DFT results

Within HSE, Pb4F7I (Cmcm) is found to have a calculated largest gap near EF of 3.904 eV and a calculated HOMO-LUMO gap of 3.904 eV. Within BEEF-vdW, the hexagonal MgAg₃(0001) surface (P6₃/mmc) (9.5 Å film) (remark: doubtful: it includes the strain energy of another functional's geometry) is found to have a surface energy σ of 0.8 J/m2. Hf substituting for Bi in tetragonal zircon BiVO4 (I41/amd) (1 in 6) was studied in r²SCAN+D3(BJ)-ATM, where its energy of substitution equals -5.1 eV. Within r²SCAN, a neutral missing phosphorus atom (v_{P}) (site 4 of 5) in triclinic TaNb₃P₄ (P1) (32-atom cell) is found to have an average nearest-neighbor outward relaxation at the defect site of 0.021 Å and a maximum host-atom displacement of 0.062 Å. Within r²SCAN, orthorhombic Cs₂AgAuBr₅Cl (Fmm2) is found to have an enthalpy of formation of -1.2 eV/atom. A sheet of HfZrS2Te2 was studied in HSE, where its E_vac − E_CBM equals 4.8 eV. Within TM, titanium substituting for niobium (Ti_{Nb}) in cubic perovskite BaNbO₃ (12.5% Ti) is found to have an electronic density of states near the Fermi level (within about 0.4 eV) of 0.274 states/eV per atom. the hexagonal Ti₂CuAl₃(101̄0) surface (P6₃/mmc) (13.3 Å film) was studied in GGA-PBEsol, where its E_vac − EF equals 4.2 eV. Ti₃AlN₂ MAX phase was studied in r²SCAN, where its lattice parameter along the a axis equals 2.981 Å and its c lattice constant equals 18.48 Å. Within SevenNet-l3i5 (machine-learned potential), a neutral missing indium atom (v_{In}) (site 3 of 4) in monoclinic In₄Ga₂P₃As₃ (Pm) (24-atom cell, from the pure elements) is found to have an E_f of 1.7 eV. P substituting for S (next to 3 In and 1 Rh) in RhIn2S4 (Imma) (1 in 16) was studied in GGA-PBEsol, where its energy of substitution equals 1.0 eV. Within HSE, the tetragonal AgCd₂GaO₄(100) surface (I4̄2m) (5.1 Å film) is found to have a calculated smallest direct gap of 2.113 eV.